[DFT (r2SCAN)] rhombohedral ordered Hf0.75Ti0.25N (space group R-3m): Hf root mean square displacement (1D RMSD) at 0 K = 0.027 Å, Ti root mean square displacement (1D RMSD) at 0 K = 0.042 Å, N root mean square displacement (1D RMSD) at 0 K = 0.050 Å
[r²SCAN+rVV10] orthorhombic TiInBa2S5 (space group Cmc2_1): Ba root mean square displacement (1D RMSD) at 0 K = 0.039 Å, In root mean square displacement (1D RMSD) at 0 K = 0.041 Å, Ti root mean square displacement (1D RMSD) at 0 K = 0.047 Å, S root mean square displacement (1D RMSD) at 0 K = 0.054 Å
[DFT (r2SCAN)] LaSn (space group Cmcm): La root mean square displacement (1D RMSD) at 0 K = 0.037 Å, Sn root mean square displacement (1D RMSD) at 0 K = 0.040 Å
[r²SCAN+rVV10] monoclinic GaLaTe2 (space group P2_1/m): La root mean square displacement (1D RMSD) at 0 K = 0.037 Å, Ga root mean square displacement (1D RMSD) at 0 K = 0.057 Å, Te root mean square displacement (1D RMSD) at 0 K = 0.039 Å
[r²SCAN+U] orthorhombic BiMn2O6P (space group Pnma): Bi root mean square displacement (1D RMSD) at 0 K = 0.032 Å, Mn root mean square displacement (1D RMSD) at 0 K = 0.045 Å, P root mean square displacement (1D RMSD) at 0 K = 0.042 Å, O root mean square displacement (1D RMSD) at 0 K = 0.063 Å
[DFT (r2SCAN)] orthorhombic SrGeOSe2 (space group P2_12_12_1): Sr root mean square displacement (1D RMSD) at 0 K = 0.049 Å, Ge root mean square displacement (1D RMSD) at 0 K = 0.040 Å, O root mean square displacement (1D RMSD) at 0 K = 0.059 Å, Se root mean square displacement (1D RMSD) at 0 K = 0.048 Å
[DFT (r2SCAN)] monoclinic VScLa2S6 (space group P2_1/c): La root mean square displacement (1D RMSD) at 0 K = 0.039 Å, Sc root mean square displacement (1D RMSD) at 0 K = 0.046 Å, V root mean square displacement (1D RMSD) at 0 K = 0.044 Å, S root mean square displacement (1D RMSD) at 0 K = 0.052 Å
[DFT (r2SCAN)] Li2O2 (space group P-6m2): Li root mean square displacement (1D RMSD) at 0 K = 0.084 Å, O root mean square displacement (1D RMSD) at 0 K = 0.061 Å
[r²SCAN+U] wolframite-type WMnO4: Mn root mean square displacement (1D RMSD) at 0 K = 0.043 Å, W root mean square displacement (1D RMSD) at 0 K = 0.028 Å, O root mean square displacement (1D RMSD) at 0 K = 0.055 Å
[DFT (r2SCAN)] CaLaMgAl2Si3O12(OH) (space group P21/m): O root mean square displacement (1D RMSD) at 0 K = 0.054 Å
[DFT (r2SCAN)] monoclinic La2SiO4CN2 (space group P2_1/c): La root mean square displacement (1D RMSD) at 0 K = 0.034 Å, Si root mean square displacement (1D RMSD) at 0 K = 0.041 Å, C root mean square displacement (1D RMSD) at 0 K = 0.057 Å, O root mean square displacement (1D RMSD) at 0 K = 0.060 Å, N root mean square displacement (1D RMSD) at 0 K = 0.063 Å
[DFT (r2SCAN)] orthorhombic SrP8N14 (space group Cmcm): Sr root mean square displacement (1D RMSD) at 0 K = 0.043 Å, P root mean square displacement (1D RMSD) at 0 K = 0.037 Å, N root mean square displacement (1D RMSD) at 0 K = 0.052 Å
[DFT (r2SCAN)] cubic Zn4OS3 (space group P-43m): Zn root mean square displacement (1D RMSD) at 0 K = 0.046 Å, O root mean square displacement (1D RMSD) at 0 K = 0.056 Å, S root mean square displacement (1D RMSD) at 0 K = 0.049 Å
[DFT (r2SCAN)] AgInW2O8 (space group C2/c): Ag root mean square displacement (1D RMSD) at 0 K = 0.042 Å, In root mean square displacement (1D RMSD) at 0 K = 0.034 Å, W root mean square displacement (1D RMSD) at 0 K = 0.028 Å, O root mean square displacement (1D RMSD) at 0 K = 0.056 Å
[DFT (r2SCAN)] tetragonal ThOS (space group P4/nmm): Th root mean square displacement (1D RMSD) at 0 K = 0.027 Å, O root mean square displacement (1D RMSD) at 0 K = 0.054 Å, S root mean square displacement (1D RMSD) at 0 K = 0.049 Å
[DFT (r2SCAN)] tetragonal PtZnTeO6 (space group P4_2nm): Zn root mean square displacement (1D RMSD) at 0 K = 0.039 Å, Pt root mean square displacement (1D RMSD) at 0 K = 0.024 Å, Te root mean square displacement (1D RMSD) at 0 K = 0.027 Å, O root mean square displacement (1D RMSD) at 0 K = 0.054 Å
[DFT (r2SCAN)] rhombohedral Sc6BiO12 (space group R-3): Bi root mean square displacement (1D RMSD) at 0 K = 0.027 Å, Sc root mean square displacement (1D RMSD) at 0 K = 0.044 Å, O root mean square displacement (1D RMSD) at 0 K = 0.058 Å
[DFT (r2SCAN)] rhombohedral IrMgBa3O6 (space group R-3c): Ba root mean square displacement (1D RMSD) at 0 K = 0.035 Å, Mg root mean square displacement (1D RMSD) at 0 K = 0.053 Å, Ir root mean square displacement (1D RMSD) at 0 K = 0.027 Å, O root mean square displacement (1D RMSD) at 0 K = 0.059 Å
[DFT (r2SCAN)] tetragonal CuSr2O2Cl2 (space group I4/mmm): Sr root mean square displacement (1D RMSD) at 0 K = 0.040 Å, Cu root mean square displacement (1D RMSD) at 0 K = 0.039 Å, O root mean square displacement (1D RMSD) at 0 K = 0.059 Å, Cl root mean square displacement (1D RMSD) at 0 K = 0.057 Å
[r²SCAN+rVV10] monoclinic AuAgSe (space group P2_1): Ag root mean square displacement (1D RMSD) at 0 K = 0.050 Å, Au root mean square displacement (1D RMSD) at 0 K = 0.040 Å, Se root mean square displacement (1D RMSD) at 0 K = 0.046 Å
[DFT (r2SCAN)] monoclinic Ca2BaF6 (space group C2/m): Ba root mean square displacement (1D RMSD) at 0 K = 0.042 Å, Ca root mean square displacement (1D RMSD) at 0 K = 0.049 Å, F root mean square displacement (1D RMSD) at 0 K = 0.073 Å
[DFT (r2SCAN)] tetragonal NpPS4 (space group I4_1/acd): Np root mean square displacement (1D RMSD) at 0 K = 0.034 Å, P root mean square displacement (1D RMSD) at 0 K = 0.047 Å, S root mean square displacement (1D RMSD) at 0 K = 0.056 Å
[DFT (r2SCAN)] tetragonal BeLi2SiS4 (space group I-4): Li root mean square displacement (1D RMSD) at 0 K = 0.092 Å, Be root mean square displacement (1D RMSD) at 0 K = 0.070 Å, Si root mean square displacement (1D RMSD) at 0 K = 0.048 Å, S root mean square displacement (1D RMSD) at 0 K = 0.053 Å
[r²SCAN+U] rhombohedral VCr2ScO6 (space group R3): Sc root mean square displacement (1D RMSD) at 0 K = 0.040 Å, Cr root mean square displacement (1D RMSD) at 0 K = 0.035 Å, V root mean square displacement (1D RMSD) at 0 K = 0.037 Å, O root mean square displacement (1D RMSD) at 0 K = 0.051 Å
[DFT (r2SCAN)] C15b Ni5Hf: Hf root mean square displacement (1D RMSD) at 0 K = 0.030 Å, Ni root mean square displacement (1D RMSD) at 0 K = 0.041 Å
[DFT (r2SCAN)] Heusler AlMnPd2 (space group Fm-3m): Pd root mean square displacement (1D RMSD) at 0 K = 0.040 Å, Mn root mean square displacement (1D RMSD) at 0 K = 0.043 Å, Al root mean square displacement (1D RMSD) at 0 K = 0.053 Å
[DFT (r2SCAN)] Sr3N2 (space group R-3): Sr root mean square displacement (1D RMSD) at 0 K = 0.042 Å, N root mean square displacement (1D RMSD) at 0 K = 0.068 Å
[r²SCAN+rVV10] rhombohedral PaSc3Tl3S8 (space group R-3m): Tl root mean square displacement (1D RMSD) at 0 K = 0.046 Å, Sc root mean square displacement (1D RMSD) at 0 K = 0.048 Å, Pa root mean square displacement (1D RMSD) at 0 K = 0.032 Å, S root mean square displacement (1D RMSD) at 0 K = 0.053 Å
[DFT (r2SCAN)] Suzuki-type Li6MgBr8 (space group Fm-3m): Li root mean square displacement (1D RMSD) at 0 K = 0.113 Å, Mg root mean square displacement (1D RMSD) at 0 K = 0.063 Å, Br root mean square displacement (1D RMSD) at 0 K = 0.051 Å
[DFT (r2SCAN)] BiScO3 (space group Pnma): Bi root mean square displacement (1D RMSD) at 0 K = 0.033 Å, Sc root mean square displacement (1D RMSD) at 0 K = 0.041 Å, O root mean square displacement (1D RMSD) at 0 K = 0.060 Å
[r²SCAN+rVV10] NaCeSe2 (space group R-3m): Na root mean square displacement (1D RMSD) at 0 K = 0.075 Å, Ce root mean square displacement (1D RMSD) at 0 K = 0.037 Å, Se root mean square displacement (1D RMSD) at 0 K = 0.044 Å
[r²SCAN+rVV10] triclinic BiAgP2S6 (space group P-1): Ag root mean square displacement (1D RMSD) at 0 K = 0.057 Å, Bi root mean square displacement (1D RMSD) at 0 K = 0.040 Å, P root mean square displacement (1D RMSD) at 0 K = 0.047 Å, S root mean square displacement (1D RMSD) at 0 K = 0.055 Å